DFT results

LDA run on wurtzite GaN doped with Zn on 18.8% of cation sites and charge-compensated by vacancies on 6.25% of the N sites, stress-free, Ga39Zn9N45 SQS supercell, one configuration, monodomain (remark: the same calculation in r2SCAN+rVV10 missed its lab check; the gap is narrow, which makes responses unsure) finished: d33 = 3.8 pm/V, d31 = -2.0 pm/V, d15 = -4.2 pm/V, effective piezoelectric coefficient d33,f of a clamped film along c = 2.64 pm/V